r²SCAN-D4//ωB97X-D3(BJ) gives the gas-phase reaction SnHCl3 + H2 → SnH2Cl2 + HCl a ΔH_rxn at 298 K of 72.2 kJ/mol.
r²SCAN+rVV10 predicts that antipolar Pbca-Hf0.25Zr0.75O2 with 12.5% of the host cations replaced by lanthanum and 3.12% of the oxygen sites left vacant to compensate (unstressed, disorder represented by a single Zr21Hf7La4O62 quasirandom cell) (remark: not checked against measurements; the polar phase is strongly distorted) has a ΔE relative to the polar Pca2_1 phase of 0.9 meV per formula unit.
r²SCAN+rVV10 gives the reaction Ti(NMe2)3* → Ti(NMe2)2* + NMe2* (further dissociation; following Ti(NMe2)4 → Ti(NMe2)3* + NMe2*; the grafted Ti is bonded to three Al of the surface) on uncovered Al(111) surface (in-plane supercell area 1.10 nm²) (remark: not checked against measurements; a structure isn't fully relaxed) a reaction energy, E(products) − E(reactants) of 0.81 eV.
ωB97M-V/SMD//B3LYP-D4 gives the aqueous cleavage of the Ge-Si bond of GeH(SiH3)(OH)-SiH3 (a cluster model of SiGe) by NH2O⁻ (3 further explicit waters, etchant at 1 mol/L, direct path with no adduct) (remark: this method missed its lab check; ωB97M-V's barriers for Ge and SiGe are far above those from measured etch rates) a free energy of activation ΔG_act (25 °C, max. rise from reactants or any prior minimum) of 82.0 kJ/mol, a log₁₀(k_TST/s⁻¹) per bond (25 °C, [etchant] = 1 M) of -1.6 and a decimal logarithm of the second-order Eyring rate coefficient per bond in dm³ mol⁻¹ s⁻¹ at 25 °C and infinite dilution of -1.6.
B2GP-PLYP-D3(BJ)//ωB97X-D3(BJ) gives the gas-phase dissociative ionization e⁻ + CoCp(NCMe) → Co(NCMe)⁺ + Cp + 2 e⁻ (NCMe: acetonitrile) (remark: not checked against measurements; a ground state's spin is unsure; spin-contaminated) a reaction threshold energy from thermochemistry at 0 K of 8.73 eV.
r²SCAN + transition-state theory with a kT/h prefactor predicts that an ordinary Si-O bond near the interface of Al2O3 with Si(001) (0.0 Å into the Si from interface 1, the upper (001) face of Si against Al2O3, total charge 0, reaction: Si-O + HF → Si-F + H-O) (remark: one path at one site in one model; not checked against measurements) has a log10 k_f (k_f in s⁻¹, ZPE-corrected) at 125 °C of -15.9, a log10 k_f (k_f in s⁻¹, ZPE-corrected) at 400 °C of -3.9, a log10 of the ZPE-corrected reverse rate constant in s⁻¹ at 125 °C of 1.6 and a log10 of the ZPE-corrected reverse rate constant in s⁻¹ at 400 °C of 6.4.
PBEsol predicts that the band of the bend of OH bonded to two Hf (mixed with the antisymmetric Mo-O stretch of O bonded to Hf and Mo; the 3rd highest in wavenumber of 4 such; one mode per cell) at the reacting site before the step O-H* + O-MoO2Cl* → (O)2MoO2* + HCl (earlier: MoO2Cl2 binds at O-H and loses Cl as HCl) on OH-covered monoclinic HfO2(-111) (2.3 terminal OH nm⁻², 2.3 bridging OH nm⁻²) (1.3 nm² per periodic cell) (remark: not checked against measurements; other bonds also changed, which the equation doesn't show) has an infrared intensity I_⊥ (per cell, field perpendicular to the surface plane) of 20 km/mol.
TASK gives a Ga-site vacancy near the interface of Al2O3 on GaAs(001) terminated by Ga (3.2 Å into the GaAs from interface 1, the upper cation-terminated (001) face of GaAs against Al2O3, site bonded to 4 As) (remark: one site in one model; shallow levels aren't counted; includes a wider rearrangement of the stack; the defect moves or rebonds away from this site) a thermodynamically stable charge state for E_F at the GaAs valence band maximum of 3 e and a stable defect charge state at E_F = E_C of GaAs of -3 e.
r²SCAN+rVV10//rev-vdW-DF2 gives the reaction SiFI2* → SiFI* + I* on Si-terminated ZrSi2(021) (axes c < a < b) (remark: not checked against measurements) a reaction energy with each species adsorbed separately of -1.07 eV.
PBEsol gives the band of the O-H stretch of OH bonded to Si (one mode per cell) at the reacting site after the step O-HfI3* + H2O → O-HfI2(OH)* + HI (earlier: HfI4 binds at O-H and loses I as HI) on α-cristobalite SiO2(101) with 4.9 single silanols per nm² (1.6 nm² cell) (remark: the product may have lower forms) an average interatomic distance in the bonds that stretch of 0.977 Å.
r2SCAN gives a Zn atom (bonded to 4 O at 1.95 to 2.08 Å) (the lower in coupling of 2 such) in a-Ga-Zn-O (cation ratio Ga:Zn = 1:5) (defect-free quenched configuration #5) (remark: such values missed their lab check; a learned potential made the glass) a ⁶⁷Zn NQCC (C_Q) of 11.6 MHz and an asymmetry parameter η of the electric field gradient tensor of 0.63.
PBEsol on r²SCAN+rVV10 geometries gives a substrate-free HfO2 film with a thickness of 6 cation layers, cut parallel to the (001) plane of the polar Pca21 crystal (P ∥ c, 1×2 supercell of area 52 Å², 2 OH⁻/H⁺ adsorbate pairs on the +/− polar faces, 1 Be on Hf sites plus 1 V_O, dopants in the first cation layer at the − face) (remark: the same calculation in r2SCAN+rVV10 missed its lab check; includes a lasting rearrangement of the host; includes a rearrangement of a face with the dopants in the middle) a segregation energy of beryllium relative to the middle of the film, negative if favourable of -1.220 eV per Be.
rev-vdW-DF2 gives the reaction Al(C2H5)2(EtCp)* → Al(C2H5)(EtCp)* + C2H5* on Al/Ir-terminated IrAl(110) (remark: this method missed its lab check; an adsorbate's ring lies on the surface, and has nearly left its metal) an intrinsic activation energy of the surface step, from the adsorbed reactant of 0.52 eV.
RPBE on r²SCAN geometries gives migration of the vanadium interstitial in orthorhombic dinickel silicide in No. 62 (c > a > b) (remark: not checked against measurements) an activation energy for migration in the [010] direction of 1.09 eV, an activation energy for migration in three dimensions of 1.43 eV and a dissolution energy of V at the rate-limiting saddle point (reference: bulk vanadium) of 4.16 eV.
rev-vdW-DF2 gives SiHCl3/CoSi(100) (Co/Si termination, Cp precoverage 1.9 nm⁻²) (slab cell with a surface area of 1.56 nm²) a shortest adsorbate-to-substrate Cl–Co bond distance of 2.43 Å, a d_max(Cl-Si) within the adsorbate of 2.09 Å and an adsorbate Si–H bond length of 1.48 Å.
LC-ωPBE-D3(BJ)/SMD//B3LYP-D4 gives the reaction of the silicon oxynitride model cluster Si(OSiH3)3-NHSiH3 with H3PO4 and H3O⁺ in water to break the Si–N bond (associative reaction path, 1 M etchant as a preformed complex, 3 added explicit waters) (remark: this method missed its lab check; the change with temperature is unreliable; ωB97M-V's Si-N barriers are far below those from measured etch rates) a log10 k (Eyring, per bond, k in s⁻¹, 80 °C, 1 M preassociated etchant) of 5.9 and a log10 k (Eyring, per bond, k in s⁻¹, 160 °C, 1 M preassociated etchant) of 5.2.
r²SCAN+rVV10 on rescaled rev-vdW-DF2 geometries gives H in place of one Si atom 0.4 Å below the Si-terminated TaSi2(10-12) surface (H sits at the side of the vacancy, whose formation is included) (remark: the same calculation in rev-vdW-DF2 missed its lab check on pure metals) a defect formation energy of substitutional H at Si site, referenced to gaseous ½ H2 and elemental solid Si of 0.31 eV and a segregation energy ΔE_seg referenced to a like site 4.2 Å beneath the surface (negative values favour this site) of -2.15 eV.
HSE06 predicts that the B-F pair (B_Ga–F_N) in gallium(III) nitride (charge +1, spin 1/2, about C1 symmetry, nucleus: Ga with 4 N at 1.93 to 1.96 Å, 3.15 Å from the atom with the most spin) (remark: this charge is never the stable one) has an e²qQ/h for ⁶⁹Ga of 3.24 MHz, a η_Q of 0.72, a N↑ − N↓ in the atom's Voronoi cell of 0.011 electrons, a site-projected net spin of s character (PAW sphere) of 0.004 electrons, a l = 1 component of the spin population in the atom's PAW sphere of 0.004 electrons and a N_d↑ − N_d↓ in the atom's PAW sphere of 0.002 electrons.
r2SCAN predicts that the C-O pair (C_i–O_i) in 4H-carborundum (net magnetization 0 μB (q = +2), 1 μB (q = +1)) has a ΔQ (+2/+1) of 0.71 amu^½ Å and a ΔR_max between charge states +2 and +1 of 0.08 Å.
G0W0@ωB97X-D3(BJ)//ωB97X-D3(BJ) gives gaseous CuCp(PH3) (name: (cyclopentadienyl)(phosphine)copper) (remark: not checked against measurements) a binding energy of occupied level 13 counted down from the HOMO, degenerate levels counted once of 21.9 eV and a binding energy of occupied level 14 counted down from the HOMO, degenerate levels counted once of 26.1 eV.
LDA gives antipolar Pbca-Hf0.5Zr0.5O2 with 6.25% of the host cations replaced by calcium and 3.12% of the oxygen sites left vacant to compensate (epitaxially strained to the (111) plane of the polar phase at 0% biaxial strain, in its own lowest-energy orientation, single Hf15Zr15Ca2O62 SQS) (remark: not checked against measurements) a shortest pseudocubic lattice parameter of 4.977 Å, an intermediate axis length of the pseudocubic unit cell of 5.057 Å and a largest of the three pseudocubic cell lengths of 5.208 Å.
r2SCAN predicts that a Ga atom (with a share of the trapped electrons; neighbours O at 1.84, 1.90 and 1.91 Å; nearest metal Ga at 2.44 Å; 4.29 Å from the defect) at interstitial H (charge -1; as a hydroxyl; nearest metals Ga at 2.2 Å, Zn at 2.5 Å, Ga at 2.5 Å, Ga at 2.7 Å and Ga at 3.1 Å) in amorphous Ga-Zn oxide (Ga:Zn = 5:1) (remark: such values missed their lab check; a learned potential made the glass; metals trap two of the electrons; includes a lasting rearrangement of the glass) has a ⁷¹Ga quadrupole coupling C_Q (eQV_zz/h) of -26.1 MHz and an asymmetry parameter η of the electric field gradient tensor of 0.05.
optB86b-vdW gives 4-layer GaSe with AbbA BccB CbbC BaaB stacking (stacking order: bottom → top, anions: uppercase) (remark: not checked against measurements) a valence band maximum with respect to the top-surface vacuum level of -5.425 eV and a conduction band minimum relative to the top vacuum level of -4.308 eV.
HSE06 predicts that the Sc-Ta pair (Sc_Zr–Ta_Zr) in monoclinic zirconium oxide in No. 14 (charge -1, spin 1/2, about C1 symmetry, nucleus: O with 1 Ta at 2.02 Å and 2 Zr at 2.09 to 2.15 Å, 2.02 Å from the atom with the most spin) has a ¹⁷O isotropic hyperfine coupling constant of 4.33 MHz, a ¹⁷O anisotropic hfi parameter (A∥ − a)/2 of -2.71 MHz, a ¹⁷O quadrupolar coupling constant C_Q of -1.54 MHz, a η_Q of 0.81, a N↑ − N↓ in the atom's Voronoi cell of 0.030 electrons and a site-projected net spin of s character (PAW sphere) of -0.001 electrons.